First-principles data

Cs<sub>2</sub>AgVS<sub>4</sub> (Fddd, orthorhombic) by r2SCAN meta-GGA => B<sub>0</sub> 17 GPa